DFT results

- FePt2Ni9 (P4/mmm), +2% uniaxial strain along [001], other dimensions held: GGA-PBEsol magnetic moment 0.79 μB/atom
- beta-Fe2Ge: GGA-PBE magnetic moment 1.20 μB/atom
- Co2FeIn (Fm-3m), on the lattice of Co2FeAl: WC magnetic moment 1.24 μB/atom
- KGdMo2O6 (P4/mmm): GGA-PBE magnetic moment 0.68 μB/atom